amorphous SiO2 on amorphous InGaZnO4, O atom (bonded to 1 H at 1.01 Å, 1 Zn at 2.09 Å and 2 In at 2.14 to 2.21 Å; bonded to the added H; 2.3 Å into the amorphous InGaZnO4 from the interface) at a Ga vacancy with added 2 H (charge -1; 2.4 Å into the amorphous InGaZnO4 from the interface) in a stack / HSE06 ΔSCF (remark: atoms' shifts narrowly missed their lab check; one small model of the interface; includes a wider rearrangement of the stack; atoms move off their sites) / O 1s chemical shift from the average binding energy in the bulk-like region of the amorphous InGaZnO₄ in the absence of the defect: 0.92 eV
amorphous In-Ga-Zn oxide (In:Ga:Zn = 1:3:6), O atom (neighbours Zn at 1.88 Å (which has 4 O), Zn at 1.89 Å (4 O), Zn at 1.92 Å (3 O), Zn at 2.37 Å (4 O); 2.66 Å from the defect) at interstitial H (charge -1; as H on metal; nearest metals Zn at 1.7 Å, Zn at 1.7 Å, Zn at 3.1 Å, Zn at 3.1 Å and Zn at 3.3 Å) / LAK ΔSCF on r²SCAN geometries (remark: not checked against measurements; a learned potential made the glass; usually not the lowest form at this charge; without the cell's charged background, about 0.2 eV higher per unit of positive charge) / O 1s core-level binding energy shift relative to the O average in the defect-free film: -0.99 eV
amorphous oxide with a metal composition of In:Ga:Zn = 1:4:1, random atom, no defects introduced / LAK ΔSCF on r²SCAN geometries (remark: not checked against measurements; a learned potential made the glass) / avg. ΔBE(O 1s) (3 sites bonded to 1 In + 2 Ga + 1 Zn, vs. mean O BE of the defect-free film): 0.27 eV / avg. ΔBE(O 1s) (4 sites bonded to 1 In + 1 Ga + 1 Zn, vs. mean O BE of the defect-free film): -0.53 eV / average Zn 2p chemical shift from the mean zinc binding energy in the defect-free film (16 sites): -0.04 eV / minimum ΔEB(Zn 2p) over 16 sites, referenced to the mean for Zn in the defect-free film: -0.64 eV / Zn 2p core-level binding energy shift relative to the Zn average in the defect-free film (maximum over 16 sites): 0.65 eV / 1σ width of the Zn 2p core-level shift (CLS) distribution for 16 sites: 0.34 eV
non-crystalline HfO₂ layer over a non-crystalline In₃GaZn₂O₈ underlayer, O atom (bonded to 1 W at 1.78 Å and 1 Ga at 1.90 Å with an angle of 133°; bonded to the added W; 2.4 Å into the amorphous In3GaZn2O8 from the interface) at W on In's site with added H (charge +4; 4.5 Å into the amorphous In3GaZn2O8 from the interface) in a stack / HSE06 ΔSCF (remark: atoms' shifts narrowly missed their lab check; one small model of the interface; includes a wider rearrangement of the stack) / O 1s core-level shift relative to the same atom in the defect-free structure: 1.72 eV
rhombohedral LaAlO₃, V_Al–Mg_Al center, charge -2, atom: O with 1 O at 1.49 Å, 1 Al at 2.09 Å and 4 La at 2.59 to 2.82 Å, 1.8 Å from the defect / PBEsol ΔSCF on r²SCAN geometries (remark: such values missed their lab check) / EB(O 1s) − EB(O 1s, perfect crystal): 1.84 eV
aminated monoclinic HfO₂(001) (bridging NH₂: 3.8 nm⁻², bridging OH: 3.8 nm⁻²), O atom (bonded to H and C, and to Hf of the surface; accepting an H bond from N, donating an H bond to O) of intact adsorbed EtOH, θ = 0.95 nm⁻² / PBEsol ΔSCF on r²SCAN+rVV10 geometries (remark: not checked against measurements; the surface is metastable, as it has a lower form) / O 1s core-level shift relative to O bonded to H and C in gaseous EtOH: -0.91 eV
non-crystalline Al₂O₃ layer over a non-crystalline InGaZn₄O₇ underlayer, added O atom (bonded to 3 In at 2.06 to 2.13 Å; 2.2 Å into the amorphous InGaZn4O7 from the interface) at interstitial O (charge -2; 2.2 Å into the amorphous InGaZn4O7 from the interface) in a stack / HSE06 ΔSCF (remark: atoms' shifts narrowly missed their lab check; one small model of the interface; includes a wider rearrangement of the stack) / O 1s chemical shift from the average binding energy in the bulk-like region of the amorphous InGaZn₄O₇ in the absence of the defect: -1.12 eV
amorphous oxide with a metal composition of In:Ga:Zn = 3:2:1, O atom (neighbours Ga at 1.85 Å (which has 4 O), In at 2.19 Å (6 O), In at 2.22 Å (4 O); 3.24 Å from the defect) at an O vacancy (charge 0; the missing O was bonded to 3 In and 1 Zn; nearest metals In at 1.9 Å, Zn at 1.9 Å, In at 2.1 Å, In at 3.2 Å and Zn at 3.5 Å) / HSE06 ΔSCF on r²SCAN geometries (remark: not checked against measurements; a learned potential made the glass; it may ionize in a larger cell) / O 1s core-level binding energy shift relative to the O average in the defect-free film: -0.71 eV